Relaxed structures from a DFT study of these cases:
- an S vacancy with added F near the interface of h-BN on monolayer MoS2
- an S vacancy near the interface of h-BN on monolayer MoS2

They can include metastable forms and reference structures, such as a clean host or a free molecule. Learned potentials proposed many of the starting structures, and made any amorphous part.

A periodic cell (B126FMo26N126S51, charge +1), relaxed in HSE06+D3(BJ):
330
Lattice="11.4384 0 0 0 19.8119 0 0 0 16.3476" pbc="T T T"
S 2.699 0.323 1.537
S 11.07 1.111 1.525
S 7.988 1.839 1.533
S 4.903 2.623 1.543
S 1.808 3.411 1.535
S 10.223 4.16 1.534
S 7.122 4.912 1.542
S 4.032 5.683 1.548
S 9.327 7.207 1.55
S 9.76 15.605 1.547
S 0.543 17.892 1.538
S 8.855 18.661 1.537
S 0.959 6.452 1.553
S 6.244 7.97 1.55
S 3.163 8.735 1.553
S 0.084 9.497 1.553
S 8.444 10.258 1.552
S 5.365 11.021 1.554
S 2.286 11.783 1.555
S 10.642 12.548 1.553
S 7.561 13.311 1.553
S 4.484 14.07 1.555
S 1.407 14.836 1.554
S 6.675 16.36 1.553
S 3.601 17.113 1.556
S 5.783 19.391 1.552
Mo 9.317 0.605 3.055
Mo 6.227 1.356 3.083
Mo 3.125 2.117 3.065
Mo 0.071 2.88 3.055
Mo 8.452 3.627 3.062
Mo 5.353 4.402 3.074
Mo 2.272 5.173 3.086
Mo 10.641 5.932 3.087
Mo 7.566 6.691 3.079
Mo 4.481 7.459 3.083
Mo 1.402 8.226 3.087
Mo 9.764 8.985 3.085
Mo 6.685 9.748 3.085
Mo 3.605 10.512 3.087
Mo 0.523 11.276 3.087
Mo 8.883 12.04 3.085
Mo 5.804 12.8 3.087
Mo 2.724 13.564 3.089
Mo 11.082 14.333 3.084
Mo 8 15.096 3.084
Mo 4.921 15.849 3.091
Mo 1.84 16.616 3.091
Mo 10.202 17.401 3.068
Mo 7.113 18.137 3.09
Mo 4.027 18.891 3.092
Mo 0.947 19.661 3.058
F 11.069 1.112 4.288
S 2.68 0.354 4.606
S 8.014 1.858 4.599
S 4.892 2.626 4.604
S 1.806 3.379 4.602
S 10.205 4.129 4.601
S 7.128 4.899 4.6
S 4.04 5.677 4.613
S 0.959 6.449 4.621
S 9.321 7.204 4.617
S 6.247 7.965 4.614
S 3.166 8.732 4.619
S 0.083 9.496 4.621
S 8.443 10.258 4.618
S 5.367 11.019 4.62
S 2.285 11.781 4.621
S 10.641 12.551 4.618
S 7.564 13.313 4.618
S 4.485 14.067 4.623
S 1.401 14.835 4.621
S 9.763 15.619 4.609
S 6.681 16.358 4.623
S 3.6 17.114 4.627
S 0.513 17.912 4.606
S 8.89 18.667 4.605
S 5.787 19.399 4.623
B 11.138 1.141 7.836
N 1.062 1.612 7.84
N 10.049 2.084 7.841
N 10.866 19.536 7.843
B 4.603 0.197 7.889
N 8.415 0.197 7.865
B 2.152 0.668 7.866
N 5.964 0.67 7.898
N 3.514 1.141 7.89
B 8.687 1.613 7.876
B 6.236 2.085 7.934
B 3.787 2.556 7.929
N 7.598 2.557 7.921
B 1.335 3.028 7.873
N 2.697 3.499 7.917
B 10.321 3.5 7.868
N 0.245 3.971 7.865
B 7.87 3.972 7.938
N 9.231 4.443 7.9
B 2.97 4.914 7.939
B 0.518 5.387 7.883
N 1.88 5.857 7.906
B 9.504 5.858 7.9
N 10.866 6.329 7.873
N 8.414 6.801 7.92
B 2.152 7.273 7.905
N 3.513 7.743 7.923
B 11.139 7.745 7.878
N 1.062 8.216 7.878
B 8.687 8.216 7.902
B 6.236 8.687 7.919
N 10.049 8.688 7.881
B 3.785 9.159 7.907
N 7.598 9.159 7.902
B 1.335 9.632 7.9
N 5.147 9.631 7.9
N 2.696 10.104 7.901
B 10.322 10.104 7.908
N 0.246 10.576 7.918
B 7.871 10.575 7.904
B 5.42 11.046 7.894
N 9.233 11.047 7.921
B 2.968 11.519 7.919
N 6.782 11.518 7.895
N 4.33 11.991 7.9
B 7.055 12.933 7.913
B 4.602 13.405 7.91
N 8.416 13.405 7.946
N 5.965 13.877 7.899
N 3.512 14.349 7.931
B 6.237 15.291 7.899
B 3.784 15.763 7.914
N 7.599 15.762 7.911
N 5.147 16.235 7.881
N 2.695 16.706 7.92
B 10.321 16.705 7.941
N 0.244 17.178 7.931
B 7.871 17.177 7.894
B 5.419 17.649 7.874
N 9.232 17.649 7.897
B 2.968 18.121 7.889
N 6.781 18.122 7.867
B 0.517 18.592 7.882
N 4.33 18.594 7.87
N 1.879 19.065 7.871
B 9.504 19.064 7.868
B 7.053 19.537 7.879
N 5.148 3.028 7.964
B 5.42 4.443 7.982
N 6.781 4.914 7.977
N 4.33 5.385 7.977
B 7.053 6.329 7.957
B 4.602 6.8 7.958
N 5.963 7.272 7.954
B 0.518 11.991 7.959
N 1.879 12.463 7.956
B 9.506 12.462 7.956
N 10.867 12.934 7.986
B 2.151 13.877 7.966
B 11.139 14.348 7.994
N 1.061 14.82 7.99
B 8.689 14.819 7.951
N 10.05 15.291 7.978
B 1.333 16.234 7.954
N 4.603 0.197 11.243
B 8.415 0.197 11.241
N 2.151 0.669 11.24
B 5.964 0.669 11.243
B 3.513 1.141 11.242
N 11.139 1.14 11.236
B 1.062 1.612 11.238
N 8.688 1.612 11.239
N 6.237 2.084 11.242
B 10.049 2.084 11.238
N 3.785 2.555 11.242
B 7.598 2.556 11.241
N 1.334 3.027 11.24
B 5.147 3.027 11.244
B 2.696 3.499 11.243
N 10.322 3.499 11.24
B 0.245 3.971 11.241
N 7.871 3.97 11.243
N 5.42 4.442 11.246
B 9.232 4.442 11.243
N 2.968 4.914 11.246
B 6.781 4.914 11.247
N 0.517 5.386 11.246
B 4.33 5.386 11.248
B 1.879 5.858 11.248
N 9.505 5.857 11.247
B 10.866 6.329 11.249
N 10.322 16.707 11.248
B 0.245 17.178 11.247
N 7.87 17.179 11.248
N 5.42 17.65 11.249
B 9.232 17.65 11.245
N 2.969 18.122 11.246
B 6.781 18.122 11.247
N 0.517 18.594 11.242
B 4.33 18.594 11.246
B 1.879 19.066 11.242
N 9.505 19.066 11.241
N 7.054 19.537 11.243
B 10.867 19.537 11.239
N 7.054 6.329 11.25
N 4.602 6.801 11.252
B 8.415 6.801 11.251
N 2.151 7.273 11.253
B 5.964 7.273 11.253
B 3.513 7.745 11.254
N 11.139 7.744 11.253
B 1.062 8.216 11.255
N 8.688 8.216 11.254
N 6.237 8.688 11.256
B 10.049 8.688 11.255
N 3.785 9.159 11.257
B 7.598 9.16 11.256
N 1.334 9.631 11.257
B 5.147 9.631 11.258
B 2.696 10.103 11.258
N 10.322 10.103 11.258
B 0.245 10.575 11.258
N 7.87 10.575 11.258
N 5.419 11.046 11.259
B 9.232 11.046 11.258
N 2.968 11.518 11.259
B 6.781 11.518 11.259
N 0.517 11.99 11.258
B 4.33 11.99 11.259
B 1.879 12.461 11.258
N 9.504 12.461 11.258
N 7.053 12.933 11.258
B 10.866 12.933 11.257
N 4.602 13.405 11.258
B 8.415 13.405 11.257
N 2.151 13.877 11.257
B 5.964 13.876 11.257
B 3.513 14.348 11.257
N 11.139 14.348 11.255
B 1.062 14.82 11.254
N 8.687 14.82 11.254
N 6.236 15.292 11.255
B 10.049 15.291 11.252
N 3.786 15.764 11.254
B 7.598 15.763 11.252
N 1.334 16.235 11.251
B 5.147 16.235 11.252
B 2.696 16.707 11.25
N 5.147 3.027 14.525
B 7.869 3.972 14.544
B 5.419 4.443 14.511
N 6.78 4.914 14.516
N 4.33 5.385 14.523
B 7.052 6.329 14.545
N 10.867 12.933 14.531
B 11.138 14.348 14.517
N 1.061 14.82 14.523
N 10.049 15.291 14.527
B 1.333 16.234 14.548
B 4.602 0.197 14.604
N 8.414 0.197 14.608
B 2.151 0.668 14.603
N 5.964 0.67 14.595
N 3.513 1.141 14.592
B 11.138 1.14 14.61
N 1.062 1.612 14.612
B 8.686 1.613 14.588
B 6.236 2.085 14.552
N 10.048 2.084 14.607
B 3.786 2.556 14.555
N 7.597 2.556 14.556
B 1.335 3.027 14.595
N 2.697 3.498 14.565
B 10.32 3.5 14.598
N 0.245 3.97 14.609
N 9.231 4.443 14.58
B 2.969 4.914 14.555
B 0.517 5.386 14.61
N 1.879 5.856 14.595
B 9.503 5.858 14.595
N 10.865 6.329 14.627
B 4.602 6.8 14.55
N 8.414 6.8 14.585
B 2.152 7.272 14.605
N 5.963 7.271 14.555
N 3.513 7.743 14.59
B 11.138 7.745 14.632
N 1.062 8.216 14.635
B 8.687 8.216 14.609
B 6.236 8.687 14.595
N 10.049 8.688 14.632
B 3.785 9.159 14.61
N 7.597 9.159 14.614
B 1.334 9.632 14.617
N 5.146 9.63 14.618
N 2.696 10.103 14.618
B 10.322 10.104 14.608
N 0.245 10.576 14.6
B 7.871 10.575 14.613
B 5.419 11.046 14.625
N 9.233 11.047 14.597
B 2.967 11.519 14.601
N 6.782 11.518 14.624
B 0.517 11.991 14.559
N 4.329 11.99 14.62
N 1.878 12.462 14.564
B 9.505 12.462 14.561
B 7.054 12.933 14.605
B 4.602 13.405 14.61
N 8.416 13.405 14.57
B 2.15 13.877 14.552
N 5.964 13.876 14.619
N 3.512 14.349 14.587
B 8.688 14.819 14.56
B 6.236 15.291 14.616
B 3.784 15.763 14.599
N 7.599 15.762 14.598
N 5.146 16.235 14.631
N 2.694 16.706 14.587
B 10.321 16.705 14.551
N 0.244 17.177 14.556
B 7.87 17.177 14.604
B 5.419 17.649 14.631
N 9.232 17.649 14.588
B 2.967 18.121 14.606
N 6.781 18.122 14.633
B 0.516 18.592 14.588
N 4.329 18.594 14.63
N 1.878 19.065 14.606
B 9.504 19.064 14.6
B 7.053 19.537 14.61
N 10.865 19.536 14.607

A periodic cell (B126FMo26N126S51, net moment 1 μB), relaxed in HSE06+D3(BJ):
330
Lattice="11.4384 0 0 0 19.8119 0 0 0 16.3476" pbc="T T T"
S 2.523 0.552 1.539
S 7.773 2.126 1.473
S 4.721 2.866 1.524
S 1.638 3.631 1.545
S 6.955 5.148 1.547
S 3.862 5.911 1.549
S 9.592 15.808 1.548
S 6.495 16.548 1.535
S 8.679 18.796 1.474
S 5.61 19.609 1.526
S 10.889 1.327 1.553
S 10.066 4.371 1.558
S 0.787 6.668 1.562
S 9.159 7.42 1.564
S 6.072 8.19 1.558
S 2.987 8.951 1.56
S 11.348 9.71 1.563
S 8.271 10.47 1.562
S 5.19 11.232 1.56
S 2.108 11.998 1.562
S 10.467 12.76 1.56
S 7.387 13.516 1.554
S 4.306 14.277 1.556
S 1.23 15.056 1.561
S 3.423 17.326 1.551
S 0.373 18.125 1.556
Mo 9.054 0.794 2.934
Mo 6.05 1.591 3.045
Mo 0.791 0.087 3.086
Mo 2.971 2.347 3.062
Mo 11.363 3.092 3.089
Mo 8.281 3.861 3.067
Mo 5.183 4.631 3.071
Mo 2.109 5.397 3.09
Mo 10.476 6.146 3.101
Mo 7.392 6.916 3.088
Mo 4.31 7.68 3.089
Mo 1.23 8.442 3.097
Mo 9.591 9.2 3.096
Mo 6.51 9.964 3.093
Mo 3.43 10.727 3.094
Mo 0.348 11.49 3.095
Mo 8.707 12.252 3.091
Mo 5.629 13.013 3.09
Mo 2.548 13.78 3.093
Mo 10.907 14.543 3.089
Mo 7.825 15.303 3.078
Mo 4.747 16.059 3.083
Mo 1.668 16.838 3.095
Mo 10.033 17.602 3.067
Mo 6.94 18.333 3.05
Mo 3.864 19.11 3.074
F 11.195 1.415 4.398
S 2.55 0.574 4.605
S 7.853 2.058 4.561
S 4.739 2.847 4.595
S 1.671 3.613 4.612
S 10.033 4.339 4.615
S 6.953 5.124 4.604
S 3.875 5.899 4.616
S 0.795 6.663 4.631
S 9.15 7.419 4.628
S 6.071 8.185 4.623
S 2.993 8.948 4.626
S 11.348 9.711 4.63
S 8.268 10.474 4.626
S 5.192 11.235 4.625
S 2.11 11.999 4.627
S 10.464 12.766 4.625
S 7.388 13.529 4.619
S 4.312 14.286 4.622
S 1.227 15.057 4.624
S 9.585 15.829 4.607
S 6.511 16.578 4.608
S 3.436 17.34 4.618
S 0.334 18.132 4.611
S 8.716 18.897 4.564
S 5.635 19.621 4.585
B 11.191 1.079 7.843
N 10.919 19.475 7.846
B 4.656 0.135 7.895
N 8.468 0.136 7.881
B 2.205 0.607 7.865
N 6.018 0.607 7.916
N 3.567 1.078 7.896
N 1.115 1.55 7.851
B 8.74 1.551 7.897
N 10.101 2.023 7.862
B 3.84 2.493 7.926
B 1.388 2.965 7.875
N 2.75 3.436 7.909
B 10.373 3.437 7.89
N 0.297 3.909 7.879
N 9.284 4.38 7.936
B 3.022 4.851 7.918
B 0.57 5.323 7.885
N 1.932 5.795 7.889
B 9.556 5.795 7.922
N 10.918 6.267 7.89
B 4.655 6.737 7.932
N 8.467 6.738 7.934
B 2.204 7.21 7.893
N 6.016 7.209 7.937
N 3.566 7.681 7.904
B 11.191 7.682 7.892
N 1.115 8.155 7.89
B 8.74 8.153 7.91
B 6.289 8.624 7.908
N 10.102 8.626 7.902
B 3.838 9.098 7.907
N 7.651 9.096 7.9
B 1.387 9.57 7.923
N 5.199 9.569 7.899
N 2.749 10.042 7.928
B 10.375 10.041 7.926
B 7.924 10.512 7.901
B 5.471 10.985 7.903
N 9.286 10.984 7.926
N 6.834 11.456 7.895
N 4.382 11.928 7.932
B 9.559 12.399 7.948
B 7.107 12.871 7.902
B 4.654 13.343 7.929
N 8.469 13.342 7.923
N 6.016 13.814 7.899
B 8.741 14.757 7.915
B 6.289 15.229 7.883
N 10.102 15.228 7.944
B 3.837 15.701 7.921
N 7.651 15.7 7.877
B 1.386 16.172 7.945
N 5.199 16.172 7.881
N 2.748 16.644 7.921
B 10.374 16.643 7.907
N 0.297 17.115 7.91
B 7.924 17.116 7.866
B 5.472 17.588 7.87
N 9.285 17.587 7.869
B 3.021 18.059 7.885
N 6.834 18.06 7.861
B 0.569 18.53 7.868
N 4.383 18.531 7.876
N 1.932 19.002 7.865
B 9.557 19.003 7.861
B 7.107 19.476 7.886
B 6.29 2.022 7.951
N 7.651 2.494 7.952
N 5.201 2.964 7.97
B 7.923 3.908 7.963
B 5.473 4.379 7.976
N 6.834 4.851 7.987
N 4.383 5.322 7.953
B 7.106 6.265 7.956
N 0.298 10.513 7.951
B 3.02 11.457 7.953
B 0.57 11.928 7.985
N 1.931 12.4 7.995
N 10.92 12.871 7.991
B 2.203 13.815 7.989
N 3.564 14.286 7.957
B 11.192 14.286 7.982
N 1.114 14.757 7.994
N 4.654 0.129 11.238
B 8.467 0.129 11.234
N 2.203 0.601 11.239
B 6.016 0.601 11.237
B 3.565 1.073 11.24
N 11.191 1.073 11.236
B 1.114 1.544 11.239
N 8.74 1.544 11.235
N 6.288 2.016 11.238
B 10.101 2.016 11.238
N 3.837 2.488 11.243
B 7.65 2.488 11.239
N 1.386 2.959 11.244
B 5.199 2.959 11.243
B 2.748 3.431 11.246
N 10.374 3.431 11.243
B 0.297 3.903 11.246
N 7.923 3.903 11.244
N 5.471 4.375 11.249
B 9.284 4.375 11.246
B 6.833 4.846 11.249
N 8.739 14.752 11.25
N 6.288 15.224 11.249
B 10.101 15.224 11.249
N 3.837 15.696 11.249
B 7.65 15.696 11.246
N 1.386 16.168 11.247
B 5.199 16.168 11.246
B 2.748 16.639 11.246
N 10.373 16.639 11.243
B 0.297 17.111 11.243
N 7.922 17.111 11.24
N 5.471 17.583 11.241
B 9.284 17.583 11.239
N 3.02 18.055 11.242
B 6.833 18.054 11.239
N 0.569 18.526 11.239
B 4.382 18.526 11.24
B 1.931 18.998 11.239
N 9.557 18.998 11.235
N 7.106 19.469 11.235
B 10.918 19.47 11.236
N 3.02 4.846 11.252
N 0.569 5.318 11.253
B 4.382 5.318 11.254
B 1.931 5.79 11.256
N 9.557 5.79 11.253
N 7.106 6.262 11.255
B 10.918 6.262 11.256
N 4.654 6.733 11.259
B 8.467 6.733 11.257
N 2.203 7.205 11.261
B 6.016 7.205 11.259
B 3.565 7.677 11.261
N 11.191 7.677 11.261
B 1.114 8.148 11.262
N 8.74 8.149 11.261
N 6.289 8.62 11.262
B 10.101 8.62 11.262
N 3.837 9.092 11.263
B 7.65 9.092 11.262
N 1.386 9.563 11.263
B 5.199 9.563 11.262
B 2.748 10.035 11.263
N 10.374 10.035 11.262
B 0.297 10.507 11.262
N 7.922 10.507 11.262
N 5.472 10.979 11.261
B 9.284 10.979 11.261
N 3.021 11.45 11.261
B 6.833 11.45 11.26
N 0.569 11.922 11.26
B 4.382 11.922 11.26
B 1.931 12.394 11.259
N 9.556 12.394 11.258
N 7.105 12.865 11.257
B 10.918 12.866 11.257
N 4.654 13.337 11.256
B 8.467 13.337 11.255
N 2.203 13.809 11.256
B 6.016 13.809 11.254
B 3.565 14.281 11.254
N 11.19 14.281 11.253
B 1.114 14.752 11.252
N 6.016 0.597 14.549
B 8.738 1.54 14.543
B 6.288 2.011 14.512
N 7.65 2.483 14.496
N 5.199 2.954 14.511
B 7.921 3.898 14.513
B 5.471 4.369 14.521
N 6.832 4.841 14.511
B 0.569 11.918 14.542
N 1.93 12.389 14.531
N 10.918 12.86 14.53
B 2.202 13.804 14.529
B 11.19 14.275 14.528
N 1.113 14.747 14.518
B 4.655 0.125 14.58
N 8.466 0.125 14.567
B 2.203 0.596 14.608
N 3.565 1.068 14.583
B 11.189 1.068 14.603
N 1.113 1.539 14.613
N 10.1 2.012 14.573
B 3.838 2.483 14.559
B 1.386 2.954 14.606
N 2.748 3.425 14.587
B 10.372 3.427 14.578
N 0.296 3.898 14.609
N 9.282 4.37 14.553
B 3.021 4.84 14.591
B 0.568 5.312 14.624
N 4.382 5.312 14.56
N 1.931 5.784 14.629
B 9.555 5.784 14.588
B 7.104 6.255 14.559
N 10.916 6.256 14.628
B 4.654 6.727 14.59
N 8.465 6.727 14.587
B 2.203 7.2 14.633
N 6.015 7.198 14.587
N 3.565 7.671 14.623
B 11.19 7.671 14.634
N 1.113 8.144 14.64
B 8.738 8.142 14.618
B 6.287 8.614 14.62
N 10.101 8.615 14.628
B 3.836 9.087 14.622
N 7.649 9.086 14.629
B 1.386 9.559 14.607
N 5.198 9.558 14.629
N 2.747 10.031 14.602
B 10.374 10.031 14.604
N 0.297 10.503 14.58
B 7.922 10.502 14.626
B 5.47 10.974 14.623
N 9.285 10.974 14.601
B 3.019 11.447 14.574
N 6.833 11.445 14.629
N 4.38 11.918 14.593
B 9.557 12.389 14.572
B 7.105 12.861 14.614
B 4.653 13.333 14.587
N 8.468 13.332 14.59
N 6.015 13.804 14.612
N 3.563 14.276 14.557
B 8.74 14.747 14.585
B 6.288 15.219 14.614
N 10.101 15.218 14.553
B 3.836 15.69 14.58
N 7.65 15.69 14.613
B 1.385 16.161 14.554
N 5.197 16.162 14.612
N 2.746 16.633 14.576
B 10.373 16.633 14.573
N 0.296 17.105 14.575
B 7.922 17.106 14.607
B 5.471 17.578 14.611
N 9.284 17.577 14.593
B 3.019 18.049 14.6
N 6.833 18.05 14.61
B 0.568 18.52 14.602
N 4.381 18.521 14.605
N 1.93 18.992 14.61
B 9.555 18.993 14.592
B 7.105 19.465 14.575
N 10.917 19.464 14.607

A periodic cell (B126FMo26N126S51, charge -1), relaxed in HSE06+D3(BJ):
330
Lattice="11.4384 0 0 0 19.8119 0 0 0 16.3476" pbc="T T T"
S 7.559 2.2 1.45
S 4.52 2.932 1.515
S 6.748 5.216 1.535
S 3.659 5.976 1.545
S 9.38 15.857 1.541
S 6.283 16.602 1.531
S 8.47 18.837 1.453
S 5.405 19.671 1.515
S 2.317 0.621 1.551
S 10.703 1.391 1.555
S 1.439 3.684 1.557
S 9.875 4.414 1.573
S 0.58 6.723 1.567
S 8.96 7.47 1.571
S 5.867 8.25 1.558
S 2.776 9.011 1.564
S 11.138 9.767 1.569
S 8.064 10.523 1.566
S 4.978 11.289 1.564
S 1.894 12.06 1.568
S 10.256 12.816 1.564
S 7.176 13.567 1.555
S 4.093 14.338 1.561
S 1.018 15.127 1.571
S 3.21 17.389 1.555
S 0.166 18.204 1.572
Mo 8.854 0.854 2.866
Mo 5.851 1.656 3.027
Mo 8.062 3.918 3.05
Mo 6.737 18.391 3.034
Mo 0.588 0.176 3.117
Mo 2.788 2.414 3.067
Mo 11.179 3.129 3.118
Mo 4.983 4.696 3.064
Mo 1.914 5.463 3.09
Mo 10.277 6.194 3.11
Mo 7.185 6.974 3.088
Mo 4.105 7.742 3.088
Mo 1.022 8.498 3.101
Mo 9.384 9.254 3.1
Mo 6.301 10.021 3.095
Mo 3.218 10.787 3.098
Mo 0.136 11.548 3.1
Mo 8.497 12.307 3.094
Mo 5.417 13.07 3.093
Mo 2.335 13.842 3.099
Mo 10.692 14.602 3.091
Mo 7.615 15.356 3.074
Mo 4.537 16.12 3.085
Mo 1.458 16.91 3.104
Mo 9.809 17.655 3.052
Mo 3.669 19.172 3.069
F 11.168 1.527 4.521
S 7.679 2.098 4.532
S 8.523 18.989 4.537
S 2.378 0.637 4.608
S 4.558 2.913 4.593
S 1.496 3.685 4.617
S 9.813 4.378 4.619
S 6.75 5.179 4.596
S 3.679 5.96 4.614
S 0.595 6.717 4.636
S 8.944 7.47 4.629
S 5.865 8.241 4.624
S 2.785 9.005 4.628
S 11.138 9.768 4.633
S 8.06 10.528 4.628
S 4.981 11.292 4.628
S 1.897 12.06 4.63
S 10.251 12.825 4.627
S 7.179 13.587 4.619
S 4.102 14.348 4.625
S 1.011 15.125 4.627
S 9.37 15.892 4.601
S 6.31 16.643 4.603
S 3.232 17.409 4.62
S 0.102 18.2 4.616
S 5.446 19.687 4.571
B 4.722 0.114 7.884
N 8.533 0.115 7.891
B 2.269 0.586 7.861
N 6.083 0.586 7.908
N 3.632 1.057 7.882
B 11.256 1.058 7.857
N 1.18 1.529 7.862
B 8.806 1.529 7.907
B 6.356 2 7.937
N 10.167 2.001 7.886
B 3.905 2.472 7.901
B 1.452 2.943 7.876
N 5.266 2.943 7.946
N 2.815 3.415 7.89
B 10.438 3.415 7.913
N 0.362 3.888 7.899
B 3.087 4.829 7.896
B 0.634 5.301 7.898
N 4.449 5.301 7.926
N 1.997 5.774 7.885
B 9.621 5.772 7.947
N 10.983 6.245 7.917
B 4.72 6.716 7.916
B 2.269 7.189 7.889
N 6.082 7.188 7.932
N 3.631 7.661 7.898
B 11.256 7.66 7.905
N 1.179 8.133 7.899
B 8.805 8.131 7.918
B 6.353 8.603 7.91
N 10.166 8.604 7.911
B 3.903 9.076 7.915
N 7.715 9.075 7.905
B 1.452 9.548 7.93
N 5.264 9.548 7.914
N 2.814 10.021 7.944
B 10.44 10.019 7.92
B 7.988 10.491 7.899
B 5.536 10.964 7.924
N 9.351 10.963 7.914
N 6.898 11.435 7.906
B 9.623 12.378 7.927
B 7.17 12.85 7.907
N 8.533 13.321 7.908
N 6.08 13.793 7.926
B 8.806 14.736 7.898
B 6.353 15.208 7.9
N 10.168 15.207 7.922
B 3.902 15.68 7.949
N 7.715 15.679 7.876
B 1.451 16.151 7.95
N 5.263 16.151 7.909
N 2.813 16.622 7.941
B 10.439 16.623 7.895
N 0.363 17.094 7.91
B 7.988 17.095 7.864
B 5.537 17.567 7.881
N 9.35 17.566 7.866
B 3.086 18.038 7.891
N 6.899 18.039 7.868
B 0.634 18.51 7.872
N 4.448 18.51 7.882
N 1.997 18.981 7.87
B 9.622 18.983 7.865
B 7.172 19.455 7.884
N 10.984 19.454 7.861
N 7.717 2.472 7.958
B 7.988 3.886 7.972
B 5.538 4.357 7.953
N 9.349 4.358 7.966
N 6.899 4.829 7.983
B 7.171 6.243 7.956
N 8.532 6.716 7.953
N 0.363 10.492 7.951
B 3.086 11.436 7.977
B 0.636 11.907 7.981
N 4.447 11.907 7.967
N 1.997 12.378 8.012
N 10.985 12.849 7.973
B 4.719 13.322 7.963
B 2.268 13.793 8.007
N 3.63 14.265 7.994
B 11.257 14.265 7.966
N 1.179 14.736 7.997
N 4.716 0.111 11.233
B 8.529 0.111 11.229
N 2.265 0.582 11.235
B 6.078 0.583 11.231
B 3.627 1.054 11.234
N 11.253 1.054 11.231
B 1.176 1.526 11.234
N 8.802 1.526 11.228
N 6.35 1.997 11.231
B 10.163 1.997 11.231
N 3.899 2.469 11.237
B 7.712 2.469 11.232
N 1.448 2.941 11.238
B 5.261 2.941 11.237
B 2.81 3.412 11.241
N 10.436 3.413 11.237
B 0.359 3.884 11.241
N 7.984 3.885 11.238
N 5.533 4.356 11.243
B 9.346 4.356 11.241
N 3.082 4.828 11.248
B 6.895 4.828 11.244
N 0.631 5.3 11.249
B 4.444 5.299 11.249
B 7.712 15.678 11.248
N 1.448 16.149 11.249
B 5.261 16.149 11.247
B 2.81 16.621 11.247
N 10.435 16.621 11.244
B 0.359 17.093 11.243
N 7.985 17.092 11.239
N 5.533 17.564 11.24
B 9.346 17.564 11.238
N 3.082 18.036 11.241
B 6.895 18.036 11.236
N 0.631 18.508 11.237
B 4.444 18.508 11.238
B 1.993 18.979 11.237
N 9.619 18.979 11.231
N 7.167 19.451 11.23
B 10.98 19.451 11.232
B 1.993 5.771 11.252
N 9.619 5.771 11.25
N 7.167 6.243 11.253
B 10.98 6.243 11.254
N 4.716 6.715 11.257
B 8.529 6.715 11.255
N 2.265 7.186 11.26
B 6.078 7.186 11.258
B 3.627 7.658 11.261
N 11.253 7.658 11.261
B 1.176 8.13 11.263
N 8.802 8.13 11.262
N 6.351 8.602 11.263
B 10.163 8.602 11.263
N 3.9 9.073 11.265
B 7.712 9.073 11.264
N 1.448 9.545 11.266
B 5.261 9.545 11.265
B 2.81 10.017 11.266
N 10.436 10.017 11.266
B 0.359 10.489 11.266
N 7.985 10.489 11.266
N 5.534 10.96 11.266
B 9.346 10.96 11.265
N 3.083 11.432 11.266
B 6.895 11.432 11.265
N 0.631 11.904 11.265
B 4.444 11.904 11.265
B 1.993 12.375 11.264
N 9.618 12.375 11.263
N 7.167 12.847 11.261
B 10.98 12.847 11.262
N 4.717 13.319 11.261
B 8.529 13.319 11.259
N 2.265 13.79 11.26
B 6.078 13.791 11.258
B 3.627 14.262 11.258
N 11.252 14.262 11.257
B 1.176 14.734 11.255
N 8.801 14.734 11.253
N 6.351 15.206 11.251
B 10.163 15.206 11.251
N 3.9 15.678 11.251
N 8.527 0.108 14.546
N 6.077 0.579 14.544
B 8.799 1.523 14.518
B 6.35 1.994 14.512
N 10.16 1.995 14.538
N 7.711 2.466 14.474
N 5.26 2.937 14.524
B 10.432 3.409 14.546
B 7.982 3.88 14.495
B 5.532 4.351 14.534
N 9.343 4.352 14.518
N 6.893 4.823 14.506
N 1.991 12.371 14.523
B 2.263 13.786 14.52
N 3.624 14.258 14.527
N 1.174 14.729 14.522
B 4.716 0.107 14.582
B 2.263 0.579 14.609
N 3.626 1.05 14.592
B 11.25 1.051 14.585
N 1.173 1.522 14.599
B 3.899 2.465 14.576
B 1.446 2.937 14.599
N 2.808 3.408 14.596
N 0.355 3.881 14.581
B 3.081 4.823 14.604
B 0.628 5.295 14.607
N 4.443 5.294 14.578
N 1.991 5.766 14.627
B 9.615 5.766 14.563
B 7.165 6.237 14.556
N 10.977 6.238 14.601
B 4.715 6.709 14.602
N 8.526 6.709 14.57
B 2.263 7.182 14.634
N 6.076 7.181 14.59
N 3.625 7.654 14.628
B 11.25 7.653 14.624
N 1.174 8.126 14.633
B 8.799 8.124 14.614
B 6.348 8.596 14.621
N 10.161 8.597 14.624
B 3.897 9.069 14.617
N 7.709 9.068 14.63
B 1.446 9.541 14.606
N 5.258 9.541 14.62
N 2.808 10.014 14.591
B 10.434 10.012 14.617
N 0.358 10.485 14.588
B 7.982 10.484 14.636
B 5.53 10.957 14.61
N 9.345 10.956 14.622
B 3.08 11.429 14.559
N 6.892 11.428 14.627
B 0.63 11.9 14.554
N 4.441 11.9 14.567
B 9.618 12.371 14.601
B 7.165 12.844 14.617
N 10.979 12.842 14.556
B 4.713 13.316 14.561
N 8.528 13.314 14.611
N 6.075 13.787 14.592
B 11.251 14.258 14.55
B 8.8 14.73 14.605
B 6.347 15.202 14.599
N 10.162 15.2 14.577
B 3.896 15.673 14.555
N 7.71 15.673 14.614
B 1.446 16.144 14.553
N 5.257 16.145 14.581
N 2.807 16.616 14.557
B 10.434 16.616 14.587
N 0.357 17.087 14.579
B 7.982 17.089 14.606
B 5.531 17.56 14.593
N 9.345 17.56 14.595
B 3.08 18.031 14.591
N 6.893 18.032 14.593
B 0.628 18.503 14.601
N 4.442 18.503 14.591
N 1.991 18.975 14.605
B 9.616 18.976 14.583
B 7.166 19.448 14.563
N 10.978 19.448 14.593
